compound	symmetry	system	method	remark	result
monoclinic FeK₃O₃	C2/m	(1 1 1̄) surface, K-terminated, with K₂O beneath	r2SCAN+U	-	filled surface states above valence top 0.11 eV; tensile surface stress averaged over directions 0.7 N/m
triclinic Cs(C₂HO₄)(C₂H₂O₄)·2H₂O	P1̄	(1̄ 2 1) surface, O-terminated, with O and H beneath	r2SCAN+rVV10	-	filled surface states above valence top 0.46 eV; tensile surface stress averaged over directions 0.2 N/m
monazite-type LaAsO₄	-	(0 0 1) surface, O-terminated, with 2 O beneath	r2SCAN	-	filled surface states above valence top 0.35 eV; tensile surface stress averaged over directions 1.8 N/m
tetragonal Lu₂Ge₂O₇	-	(1 0 0) surface, O-terminated, with O, O and LuGeO beneath	r2SCAN	-	filled surface states above valence top 2.62 eV; tensile surface stress averaged over directions 0.5 N/m
monoclinic Gd₂Ge₂O₇	C2/m	(0 1 0) surface, Gd-terminated, with 2 O beneath	r2SCAN	-	filled surface states above valence top 0.38 eV; empty surface states below conduction bottom 0.20 eV; tensile surface stress averaged over directions 0.5 N/m
orthorhombic Al₃O₃N	Pnma	(0 0 1) surface, terminated by a half layer of Al₂O₄, with Al beneath	r2SCAN	-	filled surface states above valence top 0.20 eV; empty surface states below conduction bottom 0.46 eV; tensile surface stress averaged over directions -0.5 N/m
orthorhombic CaSeO₄	Cmce	(1 1 0) surface, O-terminated, with O and CaSe beneath	r2SCAN	-	filled surface states above valence top 0.28 eV; tensile surface stress averaged over directions 0.8 N/m
β-Ga2O3	C2/m	(001) surface, ending in O over Ga	r2SCAN	-	filled surface states above valence top 1.29 eV; tensile surface stress averaged over directions 0.2 N/m
antifluorite Rb₂S	Fm3̄m	(3 3 1) surface, Rb-terminated, with S beneath	r2SCAN+rVV10	-	filled surface states above valence top 0.28 eV; tensile surface stress averaged over directions 0.2 N/m
K3CeP2S8	P21/c	(100) surface, ending in P over 2 S	r2SCAN+rVV10	-	filled surface states above valence top 0.15 eV; tensile surface stress averaged over directions 0.4 N/m
double perovskite CuSr₂TeO₆	-	(1 0 0) surface, terminated by 2 O, with Sr₂CuTeO₂ beneath	r2SCAN	-	filled surface states above valence top 0.40 eV; empty surface states below conduction bottom 0.14 eV; tensile surface stress averaged over directions 0.8 N/m
trigonal AlGeO₃	P3̄1m	(112̄0) surface, terminated by 2 O, with O beneath	r2SCAN	-	filled surface states above valence top 0.92 eV; empty surface states below conduction bottom 0.61 eV; tensile surface stress averaged over directions 0.0 N/m
MgGa2SiN4	I-42m	(101) surface, ending in half a plane of Mg over N	r2SCAN	-	filled surface states above valence top 0.82 eV; empty surface states below conduction bottom 0.89 eV; tensile surface stress averaged over directions 1.2 N/m
monoclinic Lu₂Si₂O₇	P2₁/c	(0 1 0) surface, O-terminated, with O and Lu beneath	r2SCAN	-	filled surface states above valence top 0.61 eV; empty surface states below conduction bottom 0.21 eV; tensile surface stress averaged over directions 1.6 N/m
La2SiO5	P21/c	(100) surface, ending in O over La	r2SCAN	-	filled surface states above valence top 0.41 eV; empty surface states below conduction bottom 0.63 eV; tensile surface stress averaged over directions 1.7 N/m
tetragonal Bi₂Pt₄Ti₃Sb₂	I4̄2m	(1 0 1) surface, terminated by a half layer of Bi, with Pt beneath	r2SCAN	-	filled surface states above valence top 0.17 eV; empty surface states below conduction bottom 0.31 eV; tensile surface stress averaged over directions 1.4 N/m
triclinic Na₄Ge₂Se₅	P1̄	(0 0 1) surface, terminated by a half layer of Na, with Se beneath	r2SCAN+rVV10	-	filled surface states above valence top 0.16 eV; tensile surface stress averaged over directions -0.2 N/m
TiGeVO6	P42nm	(100) surface, ending in 3 O over TiGeV	r2SCAN+U	-	filled surface states above valence top 0.78 eV; tensile surface stress averaged over directions 1.0 N/m
trigonal CoBiSeO₆	P3̄1c	(101̄2) surface, terminated by 3 O, with O beneath	r2SCAN+U	-	filled surface states above valence top 0.57 eV; tensile surface stress averaged over directions 0.6 N/m
orthorhombic MnLi₂SiO₄	Pmn2₁	(1 2 0) surface, Li-terminated, with MnO, O and LiO beneath	r2SCAN+U	-	filled surface states above valence top 0.15 eV; empty surface states below conduction bottom 0.56 eV; tensile surface stress averaged over directions -0.1 N/m
kyanite-type Al₂GeO₅	-	(0 0 1) surface, terminated by 2 O, with Al beneath	r2SCAN	-	filled surface states above valence top 0.72 eV; tensile surface stress averaged over directions 2.0 N/m
orthorhombic NdP₃O₉	C222₁	(1 1 0) surface, NdO-terminated, with 2 O beneath	r2SCAN	4f levels left out	filled surface states above valence top 0.58 eV; empty surface states below conduction bottom 0.42 eV; tensile surface stress averaged over directions 0.4 N/m
monoclinic Sc₂O₅Se	P2₁/c	(2 1 1̄) surface, terminated by OSe (out of Sc₂OSe), with O, a half layer of O, a half layer of O, O, 2 O, O, 2 Sc (out of Sc₂OSe) and Sc₂OSe beneath	r2SCAN	-	filled surface states above valence top 0.21 eV; tensile surface stress averaged over directions 0.2 N/m
monoclinic SrAs₂O₄	C2	(4 0 1̄) surface, As-terminated, with O, O, O, As, Sr, O and As beneath	r2SCAN+rVV10	-	filled surface states above valence top 0.15 eV; tensile surface stress averaged over directions 0.2 N/m